DFT results

Q: What does r2SCAN give for Mg_Hf near the a-HfO2/a-InGaZn4O7 interface (0.7 Å into the amorphous HfO2 from interface 1, at a site bonded to 5 O) (remark: one site in one model; a metastable level in HSE06; involves a charge at which the stack's own anions bond to each other; not converged with the cell's size; the same calculation in HSE06 missed its lab check)?
A: The (+2/+1) charge transition level above the a-InGaZn4O7 VBM is 0.61 eV.